When ZnAuAgMgSr (C2) is calculated with PBEsol, the mean distance from Au to its 5 nearest neighbours is 2.764 Å.